DFT results

gas-phase reaction Y(iBu)3 → YH(iBu)2 + Me2C=CH2
functional: PBE0-D3(BJ)
remark: not checked against measurements; the saddle lies below the separated products
one-step enthalpy of the transition state relative to the reactants at 298 K: 59.0 kJ/mol
single-step entropy of activation, ΔS‡, at 298 K and 1 bar: 1 J/(mol K)

single gas-phase pair of neutral Cl and Ru atoms, lowest electronic state found, classical scattering, repulsive part of the potential, vs. center-of-mass energy
functional: scalar-relativistic ωB97M-V
remark: not checked against measurements
σm at 100 eV: 3.73 Å²
σm at 300 eV: 2.35 Å²
σm at 1000 eV: 1.24 Å²
σm at 3000 eV: 0.601 Å²

corundum (aluminum oxide), carbon interstitial defect (C_i), spin state with total moment 0 μB for defect charge 0 and 1 μB for defect charge -1
functional: HISS
remark: a lower electronic state was found; such values missed their lab check
FWHM at 0 K of the luminescence from electron capture by a centre of charge 0: 0.76 eV
PL band width W(0 K) for hole capture by the -1 state: 0.80 eV

B-decorated Σ5 (310)[001] symmetric tilt GB in face-centred cubic Ir, 1.07 solute atoms/nm²
functional: GGA-PBEsol
remark: the same calculation in r2SCAN missed its lab check
impurity segregation energy at its preferred segregation site, relative to its preferred site in bulk iridium (negative if bound): -1.95 eV

interstitial H in amorphous In-Ga-Zn oxide (In:Ga:Zn = 1:4:1), charge -1, with H bonded to Ga at 1.57 Å, and 2.51 Å from the nearest O
functional: r²SCAN
remark: a learned potential made the glass; this method's wavenumbers just missed their lab check
harmonic ν_max of H: 1886 cm⁻¹
Bader charge of H: -0.44 e

clean (100)-oriented TiN surface, reaction [C6H4N3]* + MoO2Cl2 → Cl* + [C6H4N3]MoO2Cl* at a full inhibitor layer of benzotriazole (bound by benzotriazole → C6H4N3* + ½ H2; 5.0 per nm²), less one molecule per cell,, in-plane cell area 1.78 nm²
functional: optB88-vdW//r2SCAN+rVV10
remark: not checked against measurements
reaction energy from the separated reactants to the adsorbed products: -0.06 eV

half-Heusler MgPtSb, cell and coordinates from the r²SCAN meta-GGA
functional: r2SCAN with spin–orbit coupling + Boltzmann transport with a constant relaxation time
remark: the same calculation in r2SCAN missed its lab check on Hall coefficients for a constant mean free path
low-field ordinary Hall constant at 295 K (positive if hole-like): 2.08 ×10⁻¹⁰ m³/C

otherwise hydrogen-terminated GaN(0001) surface with one substitutional indium atom on the nearest same-sublattice top-layer site not bonded to the reaction site, reaction CH3* + H* → CH4(g) (recombinative desorption) at two neighbouring top atoms (Ga-CH3 and Ga-H), H coverage of 3/4 monolayer, surface supercell of 1.05 nm²
functional: r2SCAN+rVV10
ZPVE correction to the activation barrier: -0.08 eV
zero-point vibrational energy (ZPVE) correction to the reaction energy for forming the separated products: 0.01 eV

one Cr atom on suspended monolayer 1H-MoS2 where the two S atoms of one column are both exchanged for O
functional: rev-vdW-DF2 on r2SCAN+rVV10 geometries
remark: the same calculation in r2SCAN+rVV10 missed its lab check
adsorption energy at the most stable site, relative to the isolated atom (positive = bound): 1.62 eV
energy at the global minimum site vs. adatom on the pristine sheet: -0.24 eV

bare Rh(111) surface, surface Rh atom (bonded to 9 Rh, and to N of the adsorbate; 0.1 Å above the adsorbate-free surface's top heavy atom; one of 3 alike) beside intact adsorbed NO, surface coverage 1.01 nm⁻²
functional: RPBE ΔSCF on r2SCAN+rVV10 geometries
rhodium 3d5/2 electron binding energy below the Fermi level after calibration against a single experimental peak: 306.99 eV
Rh 3d5/2 CLS relative to the substrate component: -0.23 eV

gas-phase dissociative ionization e⁻ + CMe4 → tBu⁺ + CH3 + 2 e⁻, parent molecule: neopentane
functional: PBE0-D3(BJ)//ωB97X-D3(BJ)
thermodynamic threshold (T = 0 K): 10.22 eV

reaction of Al(N(CH3)2)3* with TiI4* to form Al(N(CH3)2)3I* and TiI3* on Al-terminated Al3Ti(110)
functional: rev-vdW-DF2
remark: this method missed its lab check; close to its periodic image, so may depend on the cell's size; only an estimate, as no saddle converged
activation energy Ea (reference: reactants adsorbed separately): 1.06 eV